Simulation summary

Q: What does r²SCAN give for TaPt6Al [P4/mmm, tetragonal]?
A: The states at the Fermi level per eV per atom of its element (Ta 5d) is 0.050, the states at the Fermi level per eV per atom of its element (Pt 5d) is 0.18 and the states at the Fermi level per eV per atom of its element (Al 3p) is 0.092.

Q: What does r²SCAN give for Nb6MoPt [Pm-3, cubic]?
A: The states at the Fermi level per eV per atom of its element (Nb 4d) is 0.96, the states at the Fermi level per eV per atom of its element (Mo 4d) is 0.84 and the states at the Fermi level per eV per atom of its element (Pt 5d) is 0.42.

Task: estimate the r2SCAN+rVV10 result for Sr3CaY3Se8 [R-3m, rhombohedral].
Answer: states at the Fermi level per eV per atom of its element (Sr 4d) 0.32, states at the Fermi level per eV per atom of its element (Ca 3d) 0.063, states at the Fermi level per eV per atom of its element (Y 4d) 0.62 and states at the Fermi level per eV per atom of its element (Se 4p) 0.024

Task: estimate the r²SCAN result for Ba8Ag [I4/mmm, tetragonal].
Answer: states at the Fermi level per eV per atom of its element (Ba 5d) 0.70 and states at the Fermi level per eV per atom of its element (Ag 4d) 0.016